Task: estimate the ωB97X-D3(BJ) result for the transition state of the gas-phase oxidative addition Ir(hfac)(CO)2 + HI → IrH(hfac)I(CO)2 (singlet path; hfac: hexafluoroacetylacetonate).
Answer: I-H distance (breaking bond) 1.88 Å, Mayer bond order of the scissile iodine–hydrogen bond 0.55, incipient Ir–I bond distance 2.93 Å, Mayer bond order between the bond-forming Ir and I atoms 0.43, incipient Ir–H bond distance 1.68 Å and Mayer bond order between the bond-forming Ir and H atoms 0.45